Calculated properties

With MACE-MPA-0 (machine-learned potential), we obtain for CaPbSn2Te4 (Imma) a ΔH_f of -0.66 eV per atom.

Calculations on a nanosheet of ScOCl (Pmmn) (1 layer) with LDA (remark: doubtful: it includes the strain energy of another functional's geometry) yield a ΔH_f of -3.26 eV per atom.

Calculations on Pb3Sn2Se5 (Immm) with r2SCAN yield a ΔH_f of -0.57 eV per atom.

Calculations on Ni2TeSe3 (R-3m) with HSE06+D3(BJ) (remark: doubtful: it includes the strain energy of another functional's geometry) yield a ΔH_f of -0.30 eV per atom.

Calculations on Ti3MoGa2 (P4/mmm) with r2SCAN-L (remark: doubtful: it includes the strain energy of another functional's geometry) yield a ΔH_f of -0.39 eV per atom.

Calculations on Pd5Sn (C2/m) with rev-vdW-DF2 (remark: doubtful: it includes the strain energy of another functional's geometry) yield a ΔH_f of -0.23 eV per atom.

Calculations on BaCaLaN2 (P2/m) with r2SCAN+rVV10 (remark: doubtful: it includes the strain energy of another functional's geometry) yield a ΔH_f of -1.12 eV per atom.

Calculations on MnAu3 (I4/mmm) with BEEF-vdW (remark: doubtful: it includes the strain energy of another functional's geometry) yield a ΔH_f of -0.03 eV per atom.

With r2SCAN+D4, we obtain for chalcopyrite ZnSiSb2 a ΔH_f of -0.01 eV per atom.

Calculations on ScNi2Ag (P4/mmm) with HSE06 yield a ΔH_f of -0.26 eV per atom.

Calculations on Ba3Ag8 (Immm) with BEEF-vdW (remark: doubtful: it includes the strain energy of another functional's geometry) yield a ΔH_f of -0.25 eV per atom.

With PET-OMat-S (machine-learned potential), we obtain for Pt4Cu2InGa (I4/mmm) a ΔH_f of -0.40 eV per atom.

Calculations on a nanosheet of InBi2Se4 (R-3m) (1 layer) with PET-MAD-S 1.6 (machine-learned potential) (remark: doubtful: it includes the strain energy of another functional's geometry) yield a ΔH_f of -0.45 eV per atom.

Calculations on KZrSe2F (P2_1/m) with PBEsol yield a ΔH_f of -1.99 eV per atom.

Calculations on YB2C2 (I4/mcm) with optB86b-vdW (remark: doubtful: it includes the strain energy of another functional's geometry) yield a ΔH_f of -0.52 eV per atom.

Calculations on Hf5ZrFe8In2 (C2/m) with PBEsol yield a ΔH_f of -0.21 eV per atom.

Calculations on Fe2Co3Ni2 (R3m) with PBEsol yield a ΔH_f of 0.03 eV per atom.

Calculations on stage-1 LiC6 with r2SCAN yield a ΔH_f of -0.13 eV per atom.

Calculations on Pd3TeS2 (R32) with HSE06 yield a ΔH_f of -0.25 eV per atom.

With PET-OMAD-S (machine-learned potential), we obtain for Ti4Ta2C5 (C2/m) a ΔH_f of -0.94 eV per atom.

With PBEsol, we obtain for MgGa2Se3Te (C2) a ΔH_f of -0.67 eV per atom.

Calculations on Y2S2Se (Immm) with LDA yield a ΔH_f of -2.17 eV per atom.

Calculations on CsHBr2 (I4/mcm) with HSE06 yield a ΔH_f of -1.18 eV per atom.

Calculations on Fe2Al3 (I4/mmm) with r2SCAN yield a ΔH_f of -0.21 eV per atom.